Calculated properties

rutile SnO2 (P42/mnm), Bi on Sn's site, in its lowest form at each charge
functional: DFT-HSE06
remark: the supercell may bias an open shell's anisotropy; not checked against measurements
rate of change of formation energy with (001) in-plane biaxial tensile strain at charge 0: -112 meV/%
strain derivative of the defect formation energy under uniaxial tension along [100], charge state 0: -23 meV/%

monoclinic HfO2 (P21/c), La on Hf's site next to W on Hf's site, in its lowest form at each charge
functional: DFT-r2SCAN
remark: the supercell may bias an open shell's anisotropy; not checked against measurements
rate of change of formation energy with (001) in-plane biaxial tensile strain at charge 0: -182 meV/%
strain derivative of the defect formation energy under uniaxial tension along [100], charge state 0: -64 meV/%

β-Ga$_2$O$_3$, hafnium substituting for gallium adjacent to the oxygen self-interstitial, ground-state structure at each charge state q
functional: DD-r²SCAN
remark: the pair may not be bound; the supercell may bias an open shell's anisotropy; not checked against measurements
sensitivity of the defect formation energy to biaxial tensile strain in the (001) plane, charge state +2, electron chemical potential at the VBM: -257 meV/%
rate of change of formation energy with axial tensile strain, stress applied along [100] only, charge +2, electron chemical potential at the valence band maximum: -27 meV/%

baddeleyite (ZrO$_2$), lanthanum substituting for zirconium adjacent to titanium substituting for zirconium, ground-state structure at each charge state q
functional: DFT-HSE06
remark: the supercell may bias an open shell's anisotropy; not checked against measurements
sensitivity of the defect formation energy to biaxial tensile strain in the (001) plane, charge state -2, electron chemical potential at the VBM: -245 meV/%
rate of change of formation energy with axial tensile strain, stress applied along [100] only, charge -2, electron chemical potential at the valence band maximum: -130 meV/%

zircon-type HfSiO$_4$, aluminum substituting for silicon adjacent to boron substituting for silicon, ground-state structure at each charge state q
functional: HSEsol
remark: the supercell may bias an open shell's anisotropy; not checked against measurements
sensitivity of the defect formation energy to biaxial tensile strain in the (001) plane, charge state -1, electron chemical potential at the VBM: 20 meV/%
strain sensitivity of the defect formation energy under [100] uniaxial tensile stress, signed minimum over orientations (q = -1, Fermi level at VBM): -19 meV/%
max ∂E$_{form}$/∂ε for [100] uniaxial stress, tension positive, maximum taken over orientations, charge state q = -1, ε$_F$ = VBM: 38 meV/%

corundum (Al$_2$O$_3$), zinc substituting for aluminum adjacent to hydrogen at an interstitial site, ground-state structure at each charge state q
functional: HSEsol
remark: the supercell may bias an open shell's anisotropy; not checked against measurements
sensitivity of the defect formation energy to biaxial tensile strain in the (001) plane, charge state +1, electron chemical potential at the VBM: -151 meV/%
strain sensitivity of the defect formation energy under [100] uniaxial tensile stress, signed minimum over orientations (q = +1, Fermi level at VBM): -95 meV/%
max ∂E$_{form}$/∂ε for [100] uniaxial stress, tension positive, maximum taken over orientations, charge state q = +1, ε$_F$ = VBM: -31 meV/%

bixbyite In$_2$O$_3$, gallium substituting for indium adjacent to nitrogen substituting for oxygen, ground-state structure at each charge state q
functional: DD-r²SCAN
remark: the supercell may bias an open shell's anisotropy; not checked against measurements
biaxial strain coefficient of the defect formation energy ((001) plane, tensile positive), lowest value over all orientations, charge state 0: 32 meV/%
max. slope of formation energy vs. (001) biaxial tensile strain across orientational variants of the defect, charge 0: 100 meV/%
rate of change of the formation energy with uniaxial-stress tensile strain along [110], q = 0, lowest value over orientations: -5 meV/%
dE_f/dε for uniaxial stress ∥ [110] (ε > 0 in tension, q = 0, max. over orientations): 34 meV/%